First-principles data

Within DFT-PBEsol, β-copper pyrophosphate (C2/m) (P = 6 GPa) is found to have a net magnetic moment of 0.2 μB/atom.

Within revPBE, Fe2Ga (Cmmm) is found to have a net magnetic moment of 0.0 μB/atom.

Li3FeN2 (lithium iron nitride) (Ibam) ([001]–[100] shear strain: +3.6%) was studied in RPBE, where its net magnetic moment equals 0.2 μB/atom.

Within DFT-r2SCAN, Ca2Cu3O4Cl2 (I4/mmm) is found to have a net magnetic moment of 0.1 μB/atom.

Tl5VF9 (Pmc21) was studied in PBE+U, where its net magnetic moment equals 0.1 μB/atom.

W3ReSe8 (P-6m2) was studied in DFT-HSE06, where its net magnetic moment equals 0.1 μB/atom.

Within DFT-r2SCAN, SrLaCrO4 (P212121) is found to have a net magnetic moment of 0.0 μB/atom.

Within DFT (LDA), Li6CoSn2 (P-62m) is found to have a net magnetic moment of 0.1 μB/atom.